HSE06 predicts that the (100) surface of CdHg2ZnS4 [I-42m] (11.5 Å film) has an average nearest-neighbor distance of 2.368 Å, a film thickness (nucleus to nucleus) of 11.87 Å and a minimum interatomic distance of 2.259 Å.

r²SCAN gives a Ti3AsSe3(0001) slab [P63/m] (5.3 Å film) an average nearest-neighbor distance of 2.468 Å, a film thickness (nucleus to nucleus) of 4.405 Å and a minimum interatomic distance of 2.423 Å.